DFT results

[r2SCAN-L] AgAl8Co6Ir [Pm-3m] (remark: doubtful): maximum atom-resolved spin moment = 0.515 Bohr magnetons
[r²SCAN] PdNiF6 [R-3]: maximum atom-resolved spin moment = 1.702 Bohr magnetons
[HSE06] K2NiO2, (110) film, about 11 Å thick, with Mn for the outermost Ni (remark: doubtful: differences from other cells or methods may come from unequal k-meshes, smearings or other settings): maximum atom-resolved spin moment = 3.627 Bohr magnetons
[HSE06] NbO4Ru [I41md], (110) surface plane, thickness t = 7.2 Å: maximum atom-resolved spin moment = 0.725 Bohr magnetons
[MS-PBEl] CoO4V [Cmcm], (110) surface plane, thickness t = 13.5 Å: maximum atom-resolved spin moment = 0.845 Bohr magnetons
[r²SCAN] Br3Ce [P63/m], (10-10) surface plane, thickness t = 13.8 Å: maximum atom-resolved spin moment = 0.984 Bohr magnetons
[r2SCAN+D3(BJ)] Al8P7As [Amm2], neutral P vacancy (site 2 of 5), 32-atom cell: maximum atom-resolved spin moment = 0.079 Bohr magnetons
[r²SCAN] BaHIS [P63mc], neutral v_{H}, periodic cell with 32 atoms (remark: doubtful: differences from other cells or methods may come from unequal k-meshes, smearings or other settings): maximum atom-resolved spin moment = 0.791 Bohr magnetons